Calculated properties

Ni2Zn3 (space group P4/mmm, No. 123) | DFT (r2SCAN) | intraband plasma frequency: 5.35 eV | root-mean-square Fermi velocity: 5.52 ×10⁵ m/s | bulk resistivity × electron mean free path: 10.4 ×10⁻¹⁶ Ω m² | ωp,min: 4.73 eV | maximum plasma frequency: 5.63 eV | resistivity × MFP along the best axis: 8.93 ×10⁻¹⁶ Ω m²
C8H9N3O2 (space group P-1, No. 2) | r2SCAN+rVV10 | C44: 11.9 GPa | C55: 4.4 GPa | C66: 7.6 GPa | C14: -1.5 GPa | C15: 0.2 GPa | C16: -1.3 GPa
Sr2Ga7Sn (space group P-4m2, No. 115) | DFT (r2SCAN) | real part ε1 of the complex permittivity for 633 nm light: 2.6 | imaginary permittivity ε″ at 633 nm: 27
C2H7NO3S (space group P2_1/c, No. 14) | r2SCAN+rVV10 | NN H–N separation: 1.02 Å | NN C–H separation: 1.09 Å | NN O–S separation: 1.46 Å
BaPd4In6 (space group P-6m2, No. 187) | DFT (r2SCAN) | PDOS(EF) of barium 5d orbitals per eV per atom of Ba: 0.38 | PDOS(EF) of palladium 4d orbitals per eV per atom of Pd: 0.20 | PDOS(EF) of indium 5s orbitals per eV per atom of In: 0.075 | PDOS(EF) of indium 5p orbitals per eV per atom of In: 0.29
Mg2RhGeSi (space group C2/m, No. 12) | DFT (r2SCAN) | average Bader volume per Mg atom: 6.3 Å^3 | average Bader volume per Rh atom: 24.7 Å^3 | average Bader volume per Ge atom: 31.4 Å^3 | average Bader volume per Si atom: 16.5 Å^3
Ca2LaPt2 (space group P2_1/m, No. 11) | DFT (r2SCAN) | N(EF): 0.50 per eV per atom
ScTi5In2 (space group Amm2, No. 38) | DFT (r2SCAN) | intraband plasma frequency: 2.15 eV | root-mean-square Fermi velocity: 2.38 ×10⁵ m/s | bulk resistivity × electron mean free path: 27.4 ×10⁻¹⁶ Ω m² | ωp,min: 1.94 eV | maximum plasma frequency: 2.27 eV | resistivity × MFP along the best axis: 25.2 ×10⁻¹⁶ Ω m²
La4CoSn2 (space group P21/m), 119Sn Mössbauer spectrum | DFT (r2SCAN) | mean isomer shift δ with respect to CaSnO3 or SnO2: 1.88 mm/s
V2MnIr2CuAl2 (space group P-4m2, No. 115) | DFT (r2SCAN) | average Bader volume per V atom: 9.6 Å^3 | average Bader volume per Mn atom: 12.3 Å^3 | average Bader volume per Ir atom: 25.5 Å^3 | average Bader volume per Cu atom: 13.2 Å^3 | average Bader volume per Al atom: 5.7 Å^3
pyrochlore La2Hf2O7 (space group Fd-3m) | r2SCAN with spin–orbit coupling | spin-orbit split-off energy: 0.19 eV | valence-band spin splitting Δv: 0.00 meV | k-linear spin-splitting coefficient of the valence band: 0.00 eV Å | conduction-band spin splitting Δc: 0.00 meV | conduction-band spin-splitting coefficient α: 0.00 eV Å
Na3Pm2AcS6 (space group C2/m, No. 12) | r2SCAN+rVV10 (remark: 4f levels left out) | energy above the ground-state hull: 10 meV/atom | mass per unit volume: 4.35 g/cm^3 | formation energy per atom including spin-orbit coupling: -2.088 eV/atom
Cu3Sb2 (space group Ibam, No. 72), Sb-121 Moessbauer spectrometry | DFT (r2SCAN) | Sb Mössbauer isomer shift with respect to InSb: -0.67 mm/s | quadrupole coupling eQV_zz at the Sb site: -1.34 mm/s | Vzz(Sb): 3.05 ×10²¹ V/m² | (Vxx − Vyy)/Vzz at the Sb site: 0.62
Ca2Ag (space group C2/m) | DFT (r2SCAN) | bulk resistivity times mean free path along the axis where the product is largest: 20.8 ×10⁻¹⁶ Ω m²
Rb3RuOF5 (space group I4mm, No. 107) | hybrid DFT (HSE06) | computed min. direct gap: 3.31 eV
Hg3(AsO4)2 (space group P2_1/c, No. 14) | DFT (r2SCAN) | NN As–O separation: 1.66 Å | NN Hg–O separation: 2.06 Å
Ca4Cu2Zn3 (space group C2/m, No. 12) | DFT (r2SCAN) | N(EF): 0.51 per eV per atom
Ca7Pd2Au2 (space group Imm2, No. 44) | DFT (r2SCAN) | V/N: 27.7 Å³/atom
La5PtZn2 (space group Pbam) | DFT (r2SCAN) | hyperbolic bandwidth: 0.00 eV | average interband dielectric loss factor ε″ over the 800–2500 nm band: 50
Ba2IrO4 (space group I4_1/acd, No. 142) | DFT (r2SCAN) | magnetic moment per atom: 0.14 μB/atom
TiNbSbO6 (space group P-1) | DFT (r2SCAN) | C44: 64.4 GPa | C55: 65.1 GPa | C66: 64.2 GPa | C14: -1.1 GPa | C15: 2.5 GPa | C16: 0.6 GPa
EuAcS2 (space group P4/mmm) | r2SCAN+rVV10 | Vzz(Eu): 1.28 ×10²¹ V/m² | (Vxx − Vyy)/Vzz at the Eu site: 0.06 | size of the Eu NMR quadrupolar coupling CQ: 28.1 MHz | position of the highest-frequency peak in the europium NQR spectrum: 8.41 MHz | Vzz(Ac): -2.07 ×10²¹ V/m² | (Vxx − Vyy)/Vzz at the Ac site: 0.02
Ca5Ag4Al (space group P4/mmm, No. 123) | DFT (r2SCAN) | number of electrons in occupied 4d states per Ag atom: 9.9 | EF-referenced center of mass of the occupied Ag 4d partial DOS: -4.99 eV | number of electrons in occupied 3p states per Al atom: 3.0 | EF-referenced center of mass of the occupied Al 3p partial DOS: -1.37 eV
MnIn(BO3)2 (space group P-1, No. 2) | r2SCAN+U shifted to the HSE06 gap | energy at which direct absorption first reaches 1 per micrometre: 3.25 eV | computed absorption edge offset above Eg: 0.10 eV | energy at which direct absorption first reaches 10 per micrometre: 4.16 eV | α_dir(589 nm): 0.00 per μm | theoretical maximum power conversion efficiency of a 0.5 μm thick solar cell from direct absorption: 1.4 %
C17H17N3 (space group P-1, No. 2) | r2SCAN+rVV10 | V/N: 9.0 Å³/atom
FrIrO3 (space group P6_3/mmc, No. 194) | DFT (r2SCAN) | bare Drude plasma energy: 2.64 eV | minimum unscreened ħω_p over polarizations: 0.41 eV | lowest bulk plasmon energy: 1.99 eV | threshold photon energy ħω_ib for interband absorption: 4.05 eV | transparency bandwidth above the plasmon resonance: 2.06 eV | percentage of solar radiation absorbed by an opaque slab: 70 %
cotunnite-type PbBr2 (space group Pnma, No. 62) | r2SCAN+rVV10 | me*[010]: 0.51 m0 | effective electron mass in the a direction: 1.0 m0 | electron mass parallel to the c-axis: 1.1 m0
NiPdPt2 (space group R-3m, No. 166) | DFT (r2SCAN) | Vzz(Ni): -1.31 ×10²¹ V/m² | (Vxx − Vyy)/Vzz at the Ni site: 0.00 | size of the Ni NMR quadrupolar coupling CQ: 5.14 MHz | position of the highest-frequency peak in the nickel NQR spectrum: 2.57 MHz | Vzz(Pd): -2.83 ×10²¹ V/m² | (Vxx − Vyy)/Vzz at the Pd site: 0.00
Na2Tl2IrO6 (space group C2/m, No. 12) | DFT (r2SCAN) | PDOS(EF) of thallium 6s orbitals per eV per atom of Tl: 0.017 | PDOS(EF) of thallium 6p orbitals per eV per atom of Tl: 0.059 | PDOS(EF) of iridium 5d orbitals per eV per atom of Ir: 1.60 | PDOS(EF) of oxygen 2p orbitals per eV per atom of O: 0.16
Nb4AuC2 (space group Cmcm, No. 63) | DFT (r2SCAN) | average interband dielectric loss factor ε″ over the 800–2500 nm band: 45
Y2RhGeSi (space group C2/m, No. 12) | DFT (r2SCAN) | ΔEf: -1.07 eV/atom
CsCeCdSe3 (space group Cmcm, No. 63) | r2SCAN+rVV10 | magnetic moment per atom: 0.00 μB/atom